DFT results

Q: What does r2SCAN meta-GGA give for ZnGaAlSe$_4$ (space group I-4, no. 82) (at 300 K)?
A: The a-axis κ$_{ph}$ within one 100 nm crystallite is 3.7 W/(m·K), the lattice thermal conductivity along the b axis within a single 100 nm grain is 3.7 W/(m·K) and the c-axis lattice thermal conductivity of a single 100 nm grain is 4.9 W/(m·K).